Calculated properties

At the transition-state theory on r2SCAN+rVV10 (no better than guessing on published processes) level, the initial uptake of HfCl4 after the inhibitor acetic acid (100 Pa; a layer with a one-molecule gap in each cell wherever it stays) on bare Cu(111) vs. β-Si₃N₄(0001), σ(OH) = 6.0 nm⁻², σ(NH) = 6.0 nm⁻² (p_precursor = 10 Pa) (remark: this method missed its lab check on sticking probabilities; first steps on ideal surfaces, not a film's selectivity; the slab has a lower form; this approach missed its lab check on selectivity; uptake on Cu(111) is rough; uptake on hydroxylated Si3N4 may be too low) shows a base-10 logarithm of the Cu(111)-to-hydroxylated-Si₃N₄ uptake rate ratio at 350 °C of 6.2.